According to r²SCAN-D4//ωB97X-D3(BJ), the gas-phase silylation reaction CrO2Cl2 + SiH4 → CrO2(SiH3)Cl + HCl (remark: not checked against measurements; a species has a lower, rearranged form) has a heat of reaction ΔH at 298 K of 70.6 kJ mol⁻¹.
At the transition-state theory on rev-vdW-DF2 with r²SCAN+rVV10's prefactor level, a single Cu adatom on one-layer MoTe2 (remark: the same calculation in r2SCAN+rVV10 missed its lab check on barriers) shows a single-path hopping rate in the most favourable direction at 25 °C of 1.2e+09 s⁻¹, a single-path hopping rate in the most favourable direction at 100 °C of 6.7e+09 s⁻¹, a single-path hopping rate in the most favourable direction at 250 °C of 4.7e+10 s⁻¹ and a single-path hopping rate in the most favourable direction at 400 °C of 1.4e+11 s⁻¹.